Simulation summary

1. P-for-Te substitution in a freestanding 2H-phase MoTe₂ monolayer: DFT-HSE06 (remark: such sites, shapes and spins missed their lab check) N_↑ − N_↓ (q = +1) 0.0 Bohr magnetons, shortest P–Mo bond length, charge state +1 2.34 angstrom, Bader charge on P (q = +1) -0.48 e, N_↑ − N_↓ (q = 0) 1 Bohr magnetons, shortest P–Mo bond length, charge state 0 2.37 angstrom, Bader charge on P (q = 0) -0.55 e
2. LiNbO₃ (R3c, No. 161), LiNbO₃ structure, under uniaxial tensile stress along [10-11]: DFT-r2SCAN (remark: the structure may change to another form before the highest stress; past the first instability in r2SCAN) σ_true (tension, ε = 22.5%) 11.3 GPa
3. the reaction CH3CHCH2N(CH3)CH3* → CH3CCH2N(CH3)CH3* + H* on Ni/Si-terminated NiSi(111): RPBE//rev-vdW-DF2 forward barrier Ea,fwd, referenced to the adsorbed reactant 1.44 eV
4. isolated neutral Ag–Sb atom pair, lowest state identified, spin-unrestricted SCF: scalar-relativistic r²SCAN net number of unpaired electrons at 0.35 Å 2, net number of unpaired electrons at 0.4 Å 2, net number of unpaired electrons at 0.45 Å 2, net number of unpaired electrons at 0.6 Å 0.00, net number of unpaired electrons at 0.7 Å 0.00, net number of unpaired electrons at 0.8 Å 0.00